With DFT (PBEsol), we obtain for a (10-11) slab of calcium lead bromide (Ca2PbBr6) (space group P-31m) (thickness t = 9.0 Å) a γ_surf of 0.18 J m⁻². With r²SCAN+rVV10, we obtain for a (100) slab of magnesium zinc oxide (Mg3ZnO4) (space group P4/nmm) (thickness t = 6.0 Å) a calculated electronic band gap of 1.69 eV. Calculations on a (010) film of Hf2ZnSi (about 9 Å thick (on the ordered crystal's own axes)) with HSE06 hybrid DFT yield a calculated electronic band gap of 0.00 eV. Calculations on In3Ga2P5 (space group Imm2) with DFT (PBEsol) yield an effective mass of electrons of 0.07 m0. Calculations on selenium on the gallium site (site 1 of 2) in hexagonal digallium trisulfide (1 in every 12 substituted) with DFT-LDA (remark: doubtful: the moment doesn't fit the electron count, so bands are partly filled on this k-mesh) yield a total magnetic moment per cell of 0.875 Bohr magnetons and a maximum atom-resolved spin moment of 0.156 Bohr magnetons. Calculations on a free-standing 2D crystal of ZrSn2SSe5 (space group Cm) (1 ML) with rVV10 yield an electron affinity (EA) of 5.78 eV. With r²SCAN+rVV10, we obtain for Co2InSn2Pb (space group Cmmm) a density of states within about 0.4 eV of the Fermi energy of 0.659 states/eV per atom and a mixing energy relative to CoInSn and CoSnPb in the P4/mbm structure of 6.889 meV atom⁻¹. Calculations on a (100) slab of GaAl3BAs5 (space group Imm2) (thickness t = 7.7 Å) with DFT-LDA (remark: doubtful: it includes the strain energy of another functional's geometry) yield a γ_surf of 0.89 J m⁻². With DFT (PBEsol), we obtain for the (010) surface of NaTmS2O8 (space group P21/m) (3.4 Å film) a VBM depth below vacuum of 6.88 eV. With PET-OMat-S (machine-learned potential), we obtain for zirconium vanadium telluride (Zr2VTe4) (space group C2/m) a formation energy of -0.74 eV atom⁻¹. Calculations on the neutral germanium vacancy (site 4 of 7) in tin germanide (SnGe11) (space group R3) (supercell of 48 atoms) with HSE03 yield a density of states within about 0.4 eV of the Fermi energy of 0.135 states/eV per atom. With PBEsol+DMFT, we obtain for carbon on the nitrogen site (next to 1 Cr, 1 Ti and 4 W) in titanium tungsten chromium nitride (TiWCr2N2) (space group P4mm) (1 in every 8 substituted) a highest long-lived on-site d-electron moment in the paramagnetic (PM) phase of 0.262 Bohr magnetons and a highest instantaneous on-site magnetic moment of the d electrons of 1.977 Bohr magnetons. With HSE06 hybrid DFT, we obtain for the (110) surface of Fe2Pd3Au (space group P4/mmm) (7.7 Å film) a density of states within about 0.2 eV of the Fermi energy of 0.278 states/eV per atom and a maximum atom-resolved spin moment of 3.546 Bohr magnetons. Calculations on a (001) slab of TiTaSn intermetallic (space group I4/mmm) (thickness t = 21.9 Å) with PET-OMAD-S (machine-learned potential) yield a γ_surf of 0.85 J m⁻². With HSE06 hybrid DFT, we obtain for antimony on the tin site in CaLaAuSn intermetallic (space group F-43m) (1 in every 8 substituted) (remark: doubtful) a total magnetic moment per cell of 1 Bohr magnetons. Calculations on the neutral molybdenum vacancy in magnesium molybdate (space group Cmcm) (36 atoms per supercell, pure elements as reference) with DFT-LDA (remark: doubtful: it includes the strain energy of another functional's geometry) yield an energy of formation of 12.37 eV. Calculations on In2AlAsSb2 (space group F222) with DFT-LDA yield a calculated electronic band gap of 0.00 eV. With r2SCAN meta-GGA, we obtain for neutral interstitial fluorine in titanium vanadium molybdenum oxide (TiV2MoO10) (space group P4) (supercell of 28 atoms) (remark: doubtful) a maximum atom-resolved spin moment of 0.332 Bohr magnetons. Calculations on Ir2Ni5Pt7Ag2 intermetallic (space group I-42m) with r2SCAN meta-GGA (remark: doubtful) yield a mean atomic volume of 14.1 Å^3/atom. Calculations on a (110) slab of CrNi5Zn4 intermetallic (space group P4/mmm) (thickness t = 5.5 Å) with r2SCAN meta-GGA yield a calculated electronic band gap of 0.00 eV. Calculations on a neutral Mg interstitial in MgNi2AsO6 (space group R3) (40-atom cell) with MVS yield a density of states within about 0.4 eV of the Fermi energy of 0.203 states/eV per atom, a spin polarization near E_F of 89.33 %, a total magnetic moment per cell of 14 Bohr magnetons and a maximum atom-resolved spin moment of 1.545 Bohr magnetons. Calculations on iodine on the selenium site in silver aluminum tin selenide (AgAlSnSe4) (space group I-4) (1 in every 20 substituted) with HSE06 hybrid DFT yield a calculated maximum gap around the Fermi energy of 1.102 eV, a calculated energy of the lowest unoccupied state relative to the highest occupied state of 0.638 eV, a total magnetic moment per cell of 1 Bohr magnetons and a maximum atom-resolved spin moment of 0.194 Bohr magnetons. In experiments on undoped AgAlSnSe4 (tetragonal), the band gap is 1.85 eV. Calculations on the (110) surface of Ga2PBi (space group I-42d) (10.4 Å film) with HSE06 hybrid DFT yield a VBM depth below vacuum of 4.91 eV. With r2SCAN meta-GGA, we obtain for neutral interstitial lithium in yttrium scandium indium nitride (YSc5InN7) (space group Cm) (supercell of 28 atoms) a max. displacement of host atoms of 0.298 Å. Calculations on cadmium on the magnesium site in MgTiGa2 intermetallic (space group P4/mmm) (1 in every 8 substituted) with optB88-vdW yield a density of states within about 0.4 eV of the Fermi energy of 0.403 states/eV per atom. Calculations on Mn2Fe3Al4 (space group P-3m1) with PET-OMat-S (machine-learned potential) yield a second-order elastic constant C44 of 37.87 GPa, an isotropic Poisson ratio (VRH) of 0.347, a polycrystalline longitudinal sound velocity of 5.382 km s⁻¹, a v_t (polycrystal) of 2.602 km s⁻¹ and an elastic Debye temperature θ_D of 374.7 K. With BEEF-vdW, we obtain for Si4SeS (space group P-1) (remark: doubtful: the gap is so narrow that the bands may be inverted) a hole effective mass m_h* harmonically averaged over directions of 0.341 m0. Calculations on a neutral Sb vacancy (site 4 of 4) in In4GaPSb4 (space group Cm) (30-atom cell, from the pure elements) with HSE06 hybrid DFT (remark: doubtful: it includes the strain energy of another functional's geometry) yield an energy of formation of 3.04 eV. With DFT (PBEsol), we obtain for a (110) slab of CaPSe3 (space group P21/c) (thickness t = 9.0 Å) an average nearest-neighbor distance of 2.353 Å, a geometric slab thickness excluding atomic radii of 9.335 Å and a smallest interatomic separation of 2.144 Å. With r2SCAN meta-GGA, we obtain for antimony on the tin site in sodium zinc tin sulfide (Na2ZnSn2S6) (space group Fdd2) (1 in every 8 substituted) (remark: doubtful) a total magnetic moment per cell of 0.500 Bohr magnetons and a maximum atom-resolved spin moment of 0.148 Bohr magnetons. With DFT (PBEsol), we obtain for Rh3CoAl4 intermetallic (space group P4/mmm) a density of states within about 0.4 eV of the Fermi energy of 0.316 states/eV per atom, a spin polarization near E_F of 7.33 % and a maximum atom-resolved spin moment of 0.330 Bohr magnetons. Calculations on a (100) slab of Pd8InAl2 intermetallic (space group C2/m) (thickness t = 19.3 Å) with HSE12 yield an electron work function of 4.42 eV.